DFT results

Crystal, Symmetry, System, Theory, Remark, Result
NbN, P-6m2, "H at a vacancy trap on the Nb sublattice, 2 Nb and 4 N around the hydrogen atom", r2SCAN meta-GGA, -, nearest H–Nb separation 1.83 Å; nearest H–N separation 2.26 Å; distance from H to the nearest ideal Nb lattice site (vacant) 1.48 Å
OH-terminated amorphous SiO2 (4.1 OH nm⁻²), -, "MoF6 adsorbed on a full inhibitor layer of (dimethylamino)trimethylsilane (bound by SiMe3(NMe2) + H* → SiC3H9* + C2H7N; 2.8 per nm²), less one molecule per cell,, cell footprint 1.45 nm²", transition-state theory on optB88-vdW//r2SCAN+rVV10, not checked against measurements; one patch of a glass that a learned potential made; the slab has a lower form; with estimated vibrations, log10 k_des (k_des in s⁻¹) for desorption of the intact molecule at 250 °C 11.7; log10 k_des (k_des in s⁻¹) for desorption of the intact molecule at 400 °C 12.5; log10 k_des (k_des in s⁻¹) for desorption of the intact molecule at 550 °C 13.0
SrIrIn4, Pmma, "r2SCAN-relaxed structure, b < c < a", PBEsol + Boltzmann transport with a constant mean free path, not checked against measurements, three-axis-averaged transverse orbital Δρ/ρ(0) at Bℓ = 100 T nm (ℓ the mean free path) 1.9 %; three-axis-averaged transverse orbital Δρ/ρ(0) at Bℓ = 1000 T nm (ℓ the mean free path) 54 %; ordinary (orbital) longitudinal magnetoresistance averaged over three axes at a field–mean-free-path product of 100 T nm 0.54 %; ordinary (orbital) longitudinal magnetoresistance averaged over three axes at a field–mean-free-path product of 1000 T nm 9.2 %
Ta substituting for Ti in amorphous TiSi, -, site average, r2SCAN meta-GGA, a learned potential made the glass, net Bader charge of Ta 0.64 e; atoms-in-molecules (AIM) volume of Ta 16.8 Å³; local magnetic moment of Ta 0.0 μ_B; nearest-neighbor distance of Ta 2.59 Å
amorphous Ga-Zn oxide (Ga:Zn = 1:5), -, "O atom (bonded to 1 Ga and 2 Zn; 2.86 Å from the defect) at an O vacancy holding one H (charge +1; as H on metal; the missing O was bonded to 1 Ga and 2 Zn; nearest metals Ga at 1.9 Å, Zn at 2.0 Å, Zn at 2.6 Å, Zn at 2.8 Å and Zn at 2.9 Å)", HSE06 on r2SCAN geometries, such values missed their lab check; a learned potential made the glass; includes a lasting rearrangement of the glass, ¹⁷O quadrupole coupling C_Q (eQV_zz/h) 3.83 MHz
amorphous Al2O3 with 7.2 OH per nm², -, "MoO2Cl2 adsorbed on a full inhibitor layer of trichloro(propyl)silane (bound by Si(nPr)Cl3 + H* → SiC3H7Cl2* + HCl; 2.7 per nm²), less one molecule per cell,, 1.11 nm² cell", r2SCAN+rVV10, not checked against measurements; one patch of a glass that a learned potential made; the slab has a lower form, "energy of molecular adsorption, with negative values meaning bound -1.13 eV"
In2O3 in the amorphous phase, -, "In atom (neighbours O at 2.06, 2.11, 2.14 and 2.17 Å; H at 1.88 Å; nearest metal In at 3.17 Å; 1.88 Å from the defect) at an O vacancy holding two H (charge +2; as one H on metal and a hydroxyl; the missing O was bonded to 4 In; nearest metals In at 2.1 Å, In at 2.5 Å, In at 2.8 Å, In at 2.9 Å and In at 3.5 Å)", LAK ΔSCF on r2SCAN geometries, "not checked against measurements; a learned potential made the glass; without the cell's charged background, about 0.2 eV higher per unit of positive charge", ΔBE(In 3d) relative to the In mean in the defect-free film 0.30 eV
Mo(OH)Cl2* → Mo(OH)Cl* + Cl* on the Mo/N-terminated β-Mo2N(001) surface, -, -, optB88-vdW//rev-vdW-DF2, the same calculation in rev-vdW-DF2 missed its lab check, "forward barrier Ea,fwd, referenced to the adsorbed reactant 0.03 eV"
bond scission of adsorbed C2H5 that gives CH3CH* and H* on rhodium (111), -, -, harmonic transition-state theory on RPBE//rev-vdW-DF2, -, base-10 logarithm of the forward reaction rate constant in s⁻¹ at 200 °C 8.9; base-10 logarithm of the forward reaction rate constant in s⁻¹ at 300 °C 9.5; base-10 logarithm of the forward reaction rate constant in s⁻¹ at 400 °C 10.0; log10 of the reverse reaction rate per site in s⁻¹ at unit coverages and 300 °C 7.0
B substituting for one Si atom in the outermost atomic layer of Si-terminated CoSi2(111), -, -, BEEF-vdW on rescaled rev-vdW-DF2 geometries, "the same calculation in rev-vdW-DF2 missed its lab check on pure metals; the thin clean slab is slightly more stable with its upper planes slid; reference state: a whole plane shifted sideways, so it may depend on the slab's size", segregation energy relative to the equivalent site 6.1 Å below the surface (negative if this site is favored) -0.24 eV
zinc-blende GaP, -, "Ge dopant on a P site, q = -1, defect density 1×10²⁰ cm⁻³, without phonon-carrier scattering", PBEsol (partly with r2SCAN force constants) + T-matrix and Boltzmann transport, the same calculation in r2SCAN missed its lab check on dopants that give free carriers; the defect's scattering is probably a little low, phonon thermal conductivity degradation (T = 300 K) 45 %; added lattice thermal resistivity Δ(1/κL) at room temperature 8.4 m K/kW
"clean, distorted cubic TaN(100) surface", -, "surface Ta atom (bonded to 5 N, and to F and Mo of the adsorbate; 0.2 Å below the adsorbate-free surface's top heavy atom) beside reacted MoF6 (split into F5Mo (on N and Ta) and F (on Ta)), adsorbate coverage of 0.65 per nm²", r2SCAN ΔSCF on r2SCAN+rVV10 geometries, "its lab check passed, but had no case like this; the thin slab distorts; the surface is metastable, as it has a lower form; the slab is probably too thin, so it may be 0.4 eV off; other products may be lower", ΔEB(Ta 4f7/2) relative to the substrate line 0.40 eV; initial-state contribution to the Ta 4f7/2 core-level shift relative to the substrate peak 0.05 eV; Ta 4f7/2 final-state shift vs. the substrate line 0.35 eV
"Cl⁻ formation from gaseous TiOCl by electron-induced ion-pair dissociation, leaving TiO⁺", -, -, PBE0-D3(BJ)//ωB97X-D3(BJ), not checked against measurements, thermochemical threshold at 0 K 7.96 eV
baddeleyite-type HfO2, -, "B in an interstitial position, charge -2, spin 1/2, about C1 symmetry, nucleus: Hf with 7 O at 2.02 to 2.40 Å and 1 B at 2.66 Å, 2.66 Å from the atom with the most spin", r2SCAN on HSE06 geometries, this charge is never the stable one, net unpaired spin inside the atomic Voronoi polyhedron 0.030 electrons
gas-phase dissociation Hf(OtBu)4⁺ → Hf(OtBu)3 + OtBu⁺ (rearranged), -, -, ωB97M-V//ωB97X-D3(BJ), not checked against measurements, 0 K dissociation energy 2.57 eV
"HfO2:Mn (Pca2₁, 9.38% cation-site substitution, 4.69% of O sites vacant for charge balance)", -, "zero stress, one Hf29Mn3O61 SQS supercell, best unconstrained minimum-energy path found for switching 32 f.u.", r2SCAN+rVV10, not checked against measurements; the polar phase is strongly distorted, energy barrier for polarization reversal 54.9 meV per formula unit
gas-phase reaction [ZnMe(NMe2)]2 → 2 ZnMe(NMe2), -, -, a collision-limit estimate on ωB97M(2)//PBE0-D3(BJ), not checked against measurements, log₁₀ of the upper-bound high-pressure-limit rate coefficient in s⁻¹ at 200 °C 4.3; log₁₀ of the upper-bound high-pressure-limit rate coefficient in s⁻¹ at 300 °C 6.8; log₁₀ of the upper-bound high-pressure-limit rate coefficient in s⁻¹ at 400 °C 8.5
"In-Ga-Zn oxide (amorphous, 4:2:3 metal atomic ratio)", -, "O atom (bonded to 2 In and 2 Zn; 3.84 Å from the defect) at an O vacancy holding one H (charge -1; as H on metal; the missing O was bonded to 2 In and 1 Zn; nearest metals In at 1.7 Å, In at 2.1 Å, Zn at 2.1 Å, In at 3.4 Å and In at 3.5 Å)", LAK on r2SCAN geometries, "such values missed their lab check; a learned potential made the glass; metals trap two of the electrons, and in HSE06 such forms are almost never as stable as charge +1", ¹⁷O quadrupole coupling C_Q (eQV_zz/h) 1.70 MHz
Cu, Fm-3m, "interstitial-substitutional C-Cl pair (Cl on the Cu site), 108-atom host supercell", r2SCAN meta-GGA, not checked against measurements, E_bind for the most energetically favourable geometry found (positive if bound) 0.230 eV
fluorite CaF2, -, Mg in an interstitial position, r2SCAN meta-GGA, this charge state isn't settled, distance between Mg and its nearest neighbor F in the -2 charge state 2.05 Å
amorphous Si40O40N18C10H14 cell representing SiOCN with 11 at.% H, -, "one HF molecule, min.-energy site, 1 cell, d(center–nearest atom) = 1.73 Å in pristine glass, min. contact d(H···N) = 1.68 Å", rev-vdW-DF2 on r2SCAN+rVV10 geometries, "not checked against measurements; the glass is a bond-switching model; for the intact gas, which may also react with the glass", "ΔE_sol (free gas → dissolved state, negative if exothermic) -0.58 eV"
NiSi, Pnma, vanadium dopant on a Ni site, LAK + defect scattering theory, not checked against measurements, isotropic average of the dilute-limit defect resistivity per at.% 30.8 μΩ cm per at.%
an O vacancy holding one H in amorphous Ga-Zn oxide (Ga:Zn = 2:1), -, "charge 0, with H bonded to Ga at 1.68 Å, Ga at 1.68 Å, and 2.39 Å from the nearest O", r2SCAN meta-GGA, a learned potential made the glass, H Bader charge -0.45 e
Si0.5Ge0.5(100)-(2×1) with one F per dimer atom, -, "etch step (*Ge)2(*SiF)GeF → the surface without it + GeF2(g) (GeF2 leaving, with its neighbour's F), simulation cell with a 1.22 nm² cross-section parallel to the surface", rev-vdW-DF2//r2SCAN+rVV10, r2SCAN+rVV10 missed its lab check on barriers; for the first to leave a perfect terrace; its electronic state is in doubt; one random arrangement of the alloy, "ΔE‡ 3.48 eV; activation energy of the reverse reaction, measured from an intermediate 0.76 eV"
reaction Ru(acac)(CO)2* → Ru(acac)(CO)* + CO* on Al-terminated RuAl(100), -, acac: acetylacetonate, rev-vdW-DF2, -, "Ru-C bond length in the transition state (breaking bond) 3.42 Å; rigid-slab imaginary frequency at the first-order saddle point, given as a positive number 172 cm-1; net Bader charge of the adsorbate at the transition state -3.18 e; zero-point energy correction to the forward activation energy -0.06 eV"
Cl in place of one Ta atom 4.2 Å below the Si-terminated TaSi2(10-12) surface, -, Cl relaxes off the site, r2SCAN+rVV10 on rescaled rev-vdW-DF2 geometries, the same calculation in rev-vdW-DF2 missed its lab check on pure metals, E_f(Cl_Ta) vs. HCl(g) − 0.5 H2(g) and solid Ta 6.01 eV
RhSi, Pnma, "free-standing [010] NW (diameter 0.75 nm), periodic Rh5Si5 cell of 10 atoms, current parallel to the wire, at 300 K", PBEsol on rescaled r2SCAN geometries, "not checked against measurements; functionals differ widely on its moments; its moments gain little, and may vanish with more k-points", ballistic conductance for a Fermi level shift of -0.2 eV 3.03 G₀; ballistic conductance for a Fermi level shift of -0.1 eV 3.14 G₀; ballistic conductance for a Fermi level shift of +0.1 eV 4.08 G₀; ballistic conductance for a Fermi level shift of +0.2 eV 3.48 G₀
Mo(acac)3 on Mo(110), -, acac: acetylacetonate, optB88-vdW//rev-vdW-DF2, the same calculation in rev-vdW-DF2 missed its lab check, "adsorption energy ΔE_ads (exothermic negative) -6.50 eV; ΔE_form (ref. Mo(s), CH4(g), H2O(g), H2(g)) 8.34 eV"
elementary step CH3NH2* → CH3* + NH2* on CoAl(110) with mixed Al/Co termination, -, -, RPBE//rev-vdW-DF2, not checked against measurements, "surface reaction energy ΔE, each adsorbate in its own cell -0.11 eV"
dissociative electron capture by IrO2(OH) in the gas phase giving IrO2 + OH⁻, -, -, CCSD(T)//ωB97X-D3(BJ), not checked against measurements; some of this molecule's thresholds have a large triples correction, thermochemical threshold at 0 K 1.79 eV
aqueous [Hg(C6H5N3)(OH)(H2O)2]⁺, -, "distorted seesaw, singlet, ligand bound by 1 ring N, protonated at ring N; ligand, in any protonation state: benzotriazole", B3LYP-D4/C-PCM with no outer waters, -, r(O–H) for the most positive H 0.970 Å; zero-point energy 439.9 kJ/mol; co-ordination number of the mercury centre 4
low-density non-crystalline InGaZnO4 (mass density 5.24 g/cm³), -, "H atom (neighbours Ga at 1.57 Å (which has 3 O); nearest O at 2.40 and 2.65 Å) at interstitial H (charge -1; as H on metal; nearest metals Ga at 1.6 Å, Ga at 2.5 Å, In at 2.7 Å, Ga at 3.2 Å and Ga at 3.8 Å)", r2SCAN meta-GGA, "such values missed their lab check, which had only other elements; a learned potential made the glass; usually not the lowest form at this charge", ²H quadrupolar coupling constant (C_Q) 0.077 MHz; EFG tensor asymmetry 0.02